First-principles data

PBEsol predicts that m-Hf₀.₅Zr₀.₅O₂ (space group P21/c) with substitutional La at 6.25% and Ge at 3.12% of cation sites plus charge-compensating vacancies at 1.56% of O sites (zero pressure, one Zr₁₅Hf₁₄La₂GeO₆₃ SQS) (remark: not checked against measurements) has a one third of the trace of the optical dielectric tensor of 5.10.
r2SCAN-D4//ωB97X-D3(BJ) predicts that the gas-phase dissociative ionization e⁻ + CoCp(CNMe) → Co(CNMe)⁺ + Cp + 2 e⁻ (CNMe: methyl isocyanide) (remark: not checked against measurements) has an Eth (thermochemical, 0 K) of 9.88 eV.
r2SCAN (VASP) predicts that Bi on P's site at the coherent twin boundary on (111) in BP in F-43m (a rotation twin, charge 0) (remark: not checked against measurements) has an E_seg at the site nearest the fault plane, negative for binding of -0.174 eV and a change in the fault energy per 1% of sites (of the P sites, estimated for a dilute random solution) of -0.7 mJ/m².
HSE06 ΔSCF on r2SCAN+rVV10 geometries gives a surface Si atom (bonded to F and 2 Si, and to C of the adsorbate; 1.4 Å below the adsorbate-free surface's top heavy atom) beside reacted CoCp(CO)2 (inserted into a surface Si-Si bond) on dimerized Si(100) (2×1) with a monolayer of F, one on each dimer atom (surface coverage 0.85 nm⁻²) (remark: its lab check passed, but had no case like this; other products may be lower) an EB(Si 2p3/2) (adsorbate-free surface E_vac = 0, calibrated to one experimental line) of 106.76 eV and a ΔEB(Si 2p3/2) relative to the substrate line of 1.04 eV.
ωB97M-V/SMD//B3LYP-D4 with no outer waters gives Ga(C₄H₅O₆)(H₂O)₅²⁺ (aq) (octahedral, singlet, ligand bound by 1 carboxyl O, protonated at alcohol O ×2 and carboxyl O; ligand, in any protonation state: L-tartrate) a Ga charge in Knizia's intrinsic atomic orbital scheme of 1.39 e, an intrinsic atomic orbital charge on the L-tartrate ligand of -0.50 e, a mean IAO fragment charge per aquo ligand of 0.22 e and a most positive IAO partial charge among the hydrogen atoms of 0.457 e.
binary-encounter-Bethe (BEB) theory on Hartree-Fock orbitals with an ωB97M-V threshold gives gaseous ZnEt(nBu) (name: butyl(ethyl)zinc) (remark: not checked against measurements) a total ionization cross section at an incident electron energy of 70 eV of 19.2 Å², a total ionization cross section at an incident electron energy of 100 eV of 18.8 Å², a total ionization cross section at an incident electron energy of 200 eV of 15.2 Å², a total ionization cross section at an incident electron energy of 500 eV of 9.18 Å² and a total ionization cross section at an incident electron energy of 1000 eV of 5.68 Å².
r2SCAN+rVV10 predicts that interstitial O at the coincidence interface of C54 TiSi2(001) with two sheets of graphene (one solute atom per 0.59 nm², matched at 1:4 surface cells, rotated by 0.1°, graphene strained by -2.8% and -3.4%, with a the shortest axis and c the longest) (remark: the same calculation in r2SCAN missed its lab check; an idealized interface, with no sites tried inside the graphene) has a Rice-Wang strengthening energy per solute atom (positive = strengthening, negative = embrittling), solute remaining on the TiSi₂ surface of -0.19 eV and a solute effect on work of separation, ΔW_sep per unit area, solute on the TiSi₂ cleavage surface of -0.05 J/m².
transition-state theory on optB88-vdW//r2SCAN+rVV10 gives Si3H8 adsorbed on amorphous SiO₂ dried to 1.4 free OH per nm², with strained Si atoms exposed (in-plane cell area 1.45 nm², pressure of the gas 10 Pa) (remark: not checked against measurements; one patch of a glass that a learned potential made; the slab has a lower form) a log10 of the equilibrium fractional coverage by the intact molecule at 250 °C, ignoring reactions of -6.4.
HSE06 gives Lu+Ta co-substituted Hf₀.₅Zr₀.₅O₂ with the tetragonal P42/nmc structure (cation-site fractions: 3.12% Lu, 3.12% Ta) (zero pressure, one Hf₁₅Zr₁₅LuTaO₆₄ SQS) (remark: not checked against measurements) a one third of the trace of the optical dielectric tensor of 4.59.
r2SCAN+rVV10 gives rutile-type TiO₂ with 2 substitutional Sc on the Ti sublattice and 1 vacancy on the O sublattice per 8-formula-unit cell (lowest-energy arrangement considered, (101) film with in-plane lattice parameters fixed to those of SnO₂, SG P1, axes as in ideal rutile) (remark: not checked against measurements; undoped rutile TiO2 comes out much too soft; includes local shifts around the defects) a site-averaged Ti polar displacement δa of 0.063 angstrom, a mean Ti polar displacement along the b axis of 0.063 angstrom, a mean polar off-centring of titanium along the c axis of 0.002 angstrom and a point-charge polarization with formal ionic charges of 8.2 μC/cm².
DD-PBE0 on HSE06 geometries predicts that a germanium atom occupying a silicon lattice site (Ge_Si) in beta-trisilicon tetranitride (charge -1, spin 1/2, about Cs symmetry, nucleus: Ge with 4 N at 1.88 to 1.92 Å, part of the defect and with the most spin) (remark: this charge is never the stable one) has a nuclear quadrupole coupling constant CQ of ⁷³Ge of -24.4 MHz and a Voronoi atomic spin population ρ of 0.343 electrons.
DD-PBE0 on HSE06 geometries gives the gallium vacancy (V_Ga) in gallium monoarsenide (charge -1, spin 1, about C3v symmetry, nucleus: Ga with 4 As at 2.46 to 2.48 Å, 2.46 Å from the atom with the most spin, mean of 6 alike) (remark: probably depends on the cell's size; the isotropic part lacks core polarization) a ⁶⁹Ga isotropic hyperfine coupling of -4.65 MHz and a ⁶⁹Ga anisotropic hyperfine parameter b (A∥ = a + 2b) of 3.62 MHz.